Simulation summary

Compound	Symmetry	Functional	Result	lab value
Fe8Al3	R-3m	r2SCAN meta-GGA	density 6.55 g/cm³; energy above competing phases 25 meV/atom; cohesive energy 4.55 eV/atom; states at Fermi level 0.73 per eV per atom	-
Cu2CrTe3	C2/m	r2SCAN meta-GGA	density 6.62 g/cm³; energy above competing phases 38 meV/atom; cohesive energy 3.24 eV/atom; states at Fermi level 0.36 per eV per atom	-
ScTiAs	P4/nmm	r2SCAN meta-GGA	density 5.20 g/cm³; energy above competing phases -57 meV/atom; cohesive energy 4.98 eV/atom; states at Fermi level 0.78 per eV per atom	-
NaBeAsO4	I-4	r2SCAN meta-GGA	density 3.37 g/cm³; cohesive energy 4.81 eV/atom	-
MnSn2O6	P42/mnm	r2SCAN meta-GGA	density 6.45 g/cm³; energy above competing phases 44 meV/atom; cohesive energy 4.85 eV/atom	-
Sc6Te2Se	P-62m	r2SCAN meta-GGA	density 5.15 g/cm³; energy above competing phases 29 meV/atom; cohesive energy 4.47 eV/atom; states at Fermi level 0.38 per eV per atom	-
Cs2HgTe	Fm-3m	r2SCAN+rVV10	density 5.68 g/cm³; energy above competing phases 12 meV/atom; cohesive energy 2.14 eV/atom	-
Na3Ca3AlAs4	P63mc	r2SCAN+rVV10	density 3.15 g/cm³; energy above competing phases -33 meV/atom; cohesive energy 3.41 eV/atom	-
TbTiGe	I4/mmm	r2SCAN meta-GGA	density 7.28 g/cm³; energy above competing phases -52 meV/atom; states at Fermi level 0.45 per eV per atom	-
Sc2CoGe2	C2/m	r2SCAN meta-GGA	density 5.75 g/cm³; energy above competing phases 12 meV/atom; cohesive energy 4.87 eV/atom; states at Fermi level 0.57 per eV per atom	-
Co25Al4	I-43m	r2SCAN meta-GGA	density 8.10 g/cm³; energy above competing phases 79 meV/atom; cohesive energy 4.64 eV/atom; states at Fermi level 0.94 per eV per atom	-
vasilite (Pd16S7)	-	r2SCAN meta-GGA	density 8.82 g/cm³; energy above competing phases -3 meV/atom; cohesive energy 4.07 eV/atom; states at Fermi level 0.68 per eV per atom	-
Zr2S3	P21/m	r2SCAN meta-GGA	density 4.49 g/cm³; energy above competing phases -14 meV/atom; cohesive energy 5.92 eV/atom; states at Fermi level 0.31 per eV per atom	Zr2S3 (phase not stated): density = 4.29 g/cm³
Fe5Ni4	I4/mmm	r2SCAN meta-GGA	density 8.37 g/cm³; energy above competing phases 43 meV/atom; cohesive energy 4.71 eV/atom; states at Fermi level 0.43 per eV per atom	-
orthorhombic perovskite FeTiO3	-	r2SCAN+U	density 4.97 g/cm³; energy above competing phases 63 meV/atom	FeTiO3 (ilmenite, R-3): density = 4.8 g/cm³ (specific gravity)
ordered MgTe0.25Se0.5S0.25	P-4m2	r2SCAN meta-GGA	density 3.19 g/cm³; energy above competing phases 33 meV/atom; cohesive energy 3.53 eV/atom	-